| crystal | symmetry | system | measured | method | remark | calculated band gap [eV] |
|---|---|---|---|---|---|---|
| Cu2ZnGeS4 | Pmn21 | at 12 GPa | Cu2ZnGeS4 (wurtz-stannite, Pmn21) at ambient pressure: band gap = 2.25 eV (direct) | HSE06 | - | 2.41 |
| Cd5ZnSe4Te2 | P3m1 | - | - | HSE06 | - | 0.86 |
| Ag3TlZrS4 | P-43m | - | - | HSE06 | - | 2.91 |
| cadmium polonide (CdPo) | F4̄3m, #216 | - | - | PBEsol0 | doubtful: the run may have ended in a false, metastable or unconverged electronic or spin state | 0.49 |
| U | Cmcm | - | band gap = 0 eV (orthorhombic, a metal, no gap) | PBEsol | - | 0.00 |
| C₉H₅N | P1̄, #2 | (001) plane strained biaxially by +1.5% | - | LC-ωPBE | - | 9.09 |
| MgPb₃S₄ | C2/m, #12 | (001) plane strained biaxially by -1% | - | rSCAN | - | 0.91 |
| C2H10N2O5 | P21212 | - | - | rVV10 | - | 3.31 |
| Cd₃HgZn₆S₁₀ | Pm, #6 | - | - | HSE06 | - | 2.18 |
| AgRh₂CoAl₄ | R3̄m, #166 | - | - | GAM | - | 0.00 |
| Rb₂Li₄Ac₂BiSb₃ | Cm, #8 | - | - | r2SCAN | - | 1.09 |
| Ta₄CoNi | F222, #22 | - | - | PBEsol | - | 0.00 |